* initially bare Mo(211), after adsorbing 1.0 S per nm², reaction H2S(g) → S(surface) + H2(g), 0.97 nm² cell: r2SCAN+rVV10 (remark: this method missed its lab check; r2SCAN+rVV10's magnetism here may be an artefact) mean reaction energy (from zero up to this coverage) -2.91 eV
* a shorted capacitor of polar (Pca21) Hf0.5Zr0.5O2 (001) between Ir(001) electrodes, 8 cation planes thick, ordered alloy, fcc Ir strained to fit the film, abrupt single-domain model, polarization counted from cubic fluorite: PBEsol on r2SCAN+rVV10 geometries (remark: the same calculation in r2SCAN+rVV10 missed its lab check; the electrode is strained by up to 7.4%; an electrode reconstructed; includes any change in the interface's bonding) change in the electron barrier on polarization switching (pointing away from the electrode minus toward it) -0.78 eV